Computed values

r2SCAN predicts that Mn5Fe2 (space group C2/m) has a crystal density of 6.87 g cm⁻³, a decomposition energy ΔEd (compound minus competing phases) of 68 meV/atom, an E_coh of 3.57 eV/atom and a D(EF) of 0.82 per eV per atom. r2SCAN predicts that Pd7Au5 (space group P-4m2) has a cell volume per atom of 16 Å³/atom. r2SCAN+D4 predicts that Zr3TaSe8 (space group R-3m) has a crystal density of 5.89 g cm⁻³, a decomposition energy ΔEd (compound minus competing phases) of 37 meV/atom and a D(EF) of 0.36 per eV per atom. r2SCAN gives the TaRhGa (10-12) surface (space group P6_3/mmc) a γ_surf of 2.0 J m⁻². r2SCAN gives the tetragonal double perovskite Ba2HoTaO6 (001) surface (remark: with the H2O split) an energy of adsorption of H2O at a metal or metalloid ion site of -1.59 eV and an adsorption energy difference (CO minus H2O) at a metal or metalloid cation site of 1.14 eV. HSE06 with spin-orbit coupling gives GeO (space group P2_12_12_1) a calculated bandgap of 1.6 eV. r2SCAN gives Fe3Pt2 (space group I4/mmm) a cell volume per atom of 14 Å³/atom. r2SCAN predicts that K8Li31Al8O32 (space group P1) (remark: the magnetic order is undecided) has a maximum magnetic moment on an individual atom of 0.48 Bohr magnetons, a volume magnetization μ0M of 0.01 T and a magnetic energy difference ΔE = E_other − EFM (lowest-energy other order) of 0.0 meV per magnetic atom. r2SCAN gives Ti4Pb (space group I4/m) a net magnetization of 0.0 μB per atom. r2SCAN predicts that Co4Pd3 (space group R-3m) (no spin) has a crystal density of 10.72 g cm⁻³, an E_coh of 3.99 eV/atom and a D(EF) of 2.30 per eV per atom. r2SCAN gives the LiBiMgO4 (110) surface (space group Imma) a γ_surf of 0.9 J m⁻². r2SCAN gives a neutral O vacancy (V_{O}) in IrWO6 (space group P2_1/c) a net moment change per monovacancy (ΔM_vac) of 0.68 Bohr magnetons. r2SCAN gives the (01-11) surface of GaGeSb (space group P-3m1) a r2SCAN energy change on adsorption of CO2 without dissociation of -0.25 eV. r2SCAN+rVV10 gives the (201) surface of brannerite-type CdV2O6 (space group C2/m) a γ_surf of 0.9 J m⁻². r2SCAN predicts that HgV4O10 (space group C2/m) has a K0 of 69 GPa. HSE06 predicts that KNb4Sb5O18 (space group Cm) has a calculated bandgap of 3.5 eV. revTPSS gives TaW5 (space group Cmmm) a ΔHf of -0.1 eV/atom. HSEsol predicts that Cu8In4Al4Te15S (space group P1) has a ΔHf of -0.5 eV/atom. r2SCAN predicts that Zr2TcCu (space group Fm-3m) has a crystal density of 8.14 g cm⁻³, a decomposition energy ΔEd (compound minus competing phases) of 33 meV/atom, an E_coh of 5.68 eV/atom and a D(EF) of 0.75 per eV per atom. r2SCAN+rVV10 gives CaZr3N4 (space group I4/mmm) a K0 of 231 GPa. HSE06 predicts that beta-Ba2TiO4 has a calculated Eg^dir of 5.88 eV, a crystal density of 5.15 g cm⁻³ and a decomposition energy ΔEd (compound minus competing phases) of -41 meV/atom. In the lab, Ba2TiO4 (P21/c) shows a density of 5.3 g/cm³ (pycnometric). r2SCAN predicts that the K2Hf3Se6 (001) surface (space group C2/m) has a γ_surf of 0.3 J m⁻². r2SCAN gives the L12 ZrRh3 (111) surface (space group Pm-3m) a workfunction of 4.4 eV. r2SCAN predicts that Ga3O3(AsO4) (space group R3m) has a cell volume per atom of 12 Å³/atom.